First-principles data

Ba3Nb2SnO9 (space group P-3m1, trigonal) by r2SCAN -> E_form -2.91 eV atom⁻¹
zinc-blende CdTe, Re_Cd, 1/16 substitution by HSE06 (remark: doubtful) -> cell spin magnetic moment 1 μ_B, highest spin moment of any atom 0.022 μ_B
NiCuSn4 (space group P4/mmm), Cd substituting for Sn, 1 in 16 by PET-OMat-S (machine-learned potential) -> energy of substitution -0.07 eV
TaNi6Cu5(001) surface (space group P2/m, monoclinic), 6.1 Å slab by r²SCAN+rVV10 -> specific surface energy 2.14 J m⁻²
TaVSi2P2 (space group P4mm, tetragonal) by r2SCAN -> volume per atom 14.2 Å^3/atom
Zn7Al (space group Fm-3m, cubic), Hg_Al, 1/4 substitution by HISS -> DOS near EF (about ±0.4 eV) 0.269 states/eV per atom
Rb2SnBr2Cl4 (space group I4/mmm, tetragonal) by r2SCAN -> maximum zone-centre vibrational frequency of the computational cell 297.7 cm-1, formation energy referenced to the Fm-3m phases of Rb2SnBr6 and Rb2SnCl6 4.329 meV atom⁻¹
GeSi5 (space group P2/c) by HSE06 -> volume per atom 20.5 Å^3/atom
Nb6PdGa (space group Pm-3, cubic), Pd_Ga[0], 32 atoms/cell by HSE06 -> DOS near EF (about ±0.4 eV) 0.908 states/eV per atom
CoNi2Sn4(110) surface (space group C2/m, monoclinic), 7.6 Å slab by GAM (remark: doubtful: it includes the strain energy of another functional's geometry) -> specific surface energy 1.00 J m⁻²
ZrMoSi(100) surface (space group Pnma, orthorhombic), 3.5 Å slab by HSE06 -> theoretical band gap 0.00 eV
BaAlAsPO8 (space group P3m1) by MACE-MPA-0 (machine-learned potential) (remark: doubtful: the cell and its end members may not have kept one structure) -> formation energy referenced to the P-3m1 phases of BaAlP2O8 and BaAlAs2O8 13.15 meV atom⁻¹
CoNi7Ge4 (space group Pm, monoclinic) by HISS -> DOS near EF (about ±0.4 eV) 0.269 states/eV per atom
La6BiSb3Te2 (space group P-1) by PBEsol -> DOS near EF (about ±0.4 eV) 0.387 states/eV per atom
MgYPd(10-10) surface (space group P-62m, hexagonal), 12.8 Å slab by r²SCAN+D3(BJ)-ATM -> vacuum work function 3.09 eV
NaAg2Tl3S6 (space group C2/m, monoclinic) by PBEsol+D3(BJ) (remark: doubtful: it includes the strain energy of another functional's geometry) -> E_form -0.36 eV atom⁻¹